Simulation summary

formula  symmetry  case  functional  result
Hf4N5  I4/m  spin-orbit: if heavy  Eliashberg theory (on r2SCAN's linear response, with PBEsol's spin-orbit correction)  T_c from the isotropic Eliashberg equations using r2SCAN with any SOC correction applied 7.0 K; anisotropic Eliashberg T_c (r2SCAN, with any spin-orbit correction) 8.7 K; electron-phonon coupling parameter λ_el-ph 0.84; logarithmic average phonon frequency ω_log 17.2 meV; r2SCAN electronic specific heat coefficient γ, including any spin-orbit correction 6.33 mJ/(mol K²); intrinsic London penetration depth from r²SCAN, with any correction for spin-orbit coupling 72 nm
Ti3TaN4  Pm-3m  spin-orbit: if heavy  Eliashberg theory (on r2SCAN's linear response, with PBEsol's spin-orbit correction)  superconducting T_c within the isotropic approximation to Eliashberg theory 20.8 K; anisotropic Eliashberg T_c (r2SCAN, with any spin-orbit correction) 21.1 K; electron-phonon coupling parameter λ_el-ph 1.15; Allen-Dynes logarithmic average frequency ω_ln (r2SCAN, any SOC correction included) 24.4 meV; r2SCAN electronic specific heat coefficient γ, including any spin-orbit correction 17.08 mJ/(mol K²); intrinsic London penetration depth from r²SCAN, with any correction for spin-orbit coupling 34 nm
Cu3Be  P4/mmm  -  r2SCAN  mean atomic volume 10.5 Å3/atom
Lu3Ge2Si2  Immm  spin-orbit: if heavy  the bands' velocities (r2SCAN, with PBEsol's spin-orbit correction)  Drude plasma frequency calculated with r2SCAN 3.28 eV